formula  symmetry  system  method  result
Ca3MgO4  P4/mmm, No. 123  -  PBEsol  shear modulus (Hill average) 84.13 GPa; Young's modulus (Hill average) 204.6 GPa; elastic constant C11 229.7 GPa; elastic constant C12 65.65 GPa; elastic constant C13 63.24 GPa
MgZn5O6  Cm, No. 8  -1% uniaxial strain along [100]  PBE  calculated band gap 1.17 eV